First-principles data

Formula; Symmetry; Theory; Result
trigonal NaCaBiBr6; P-31c; r²SCAN+rVV10; "in-plane (ab) hole effective mass 5.2 m_e; hole eff. mass (c direction) 7.9 m_e"
triclinic KCuAuBr6; P1; r²SCAN+rVV10; "hole mass m_h at 8 degrees from [10−1] 8.5 m_e; hole mass m_h at 26 degrees from [110] 11 m_e"
rhombohedral KNa2GdBr6; R3; r²SCAN+rVV10; "in-plane (ab) hole effective mass 5.6 m_e; hole eff. mass (c direction) 3.0 m_e"
orthorhombic CsCuGaF6; Imma; r2SCAN; "hole eff. mass (c direction) 18 m_e; m_h* along b 19 m_e"
LaSiF7; P21/m; r2SCAN; m_h* along b 1.4 m_e
monoclinic Re2OCl8; C2/m; r²SCAN+rVV10; "m_h* along b 2.6 m_e; valence-band hole effective mass at an angle of 18° to c 34 m_e"
orthorhombic CsRb2MgCl5; Immm; r²SCAN+rVV10; m_h* along b 1.1 m_e
triclinic Cs2PSe5; P-1; r²SCAN+rVV10; "hole effective mass at 21° from the normal to the ac plane 1.2 m_e; hole mass m_h at 15 degrees from [011] 2.8 m_e; hole effective mass perpendicular to the bc plane 17 m_e"
triclinic C17H14Cl2N2O2; P-1; r²SCAN+rVV10; "hole effective mass at 15° from the normal to the ab plane 0.50 m_e; hole effective mass at 15° from the a axis 1.9 m_e"
CaAuF5; P-1; r2SCAN; "hole mass m_h at 13 degrees from [01−1] 3.5 m_e; hole mass m_h at 8 degrees from [1−1−1] 9.8 m_e; hole effective mass at 24° from the normal to the bc plane 19 m_e"
monoclinic KHgMnCl5; C2/c; r²SCAN+U+rVV10; "hole effective mass at 13° from the normal to the bc plane 1.5 m_e; valence-band hole effective mass at an angle of 13° to c 6.7 m_e"
Rb2Ni3Se4; Fmmm; r²SCAN+rVV10; "m_h* along b 0.99 m_e; hole effective mass along a 1.0 m_e; hole eff. mass (c direction) 36 m_e"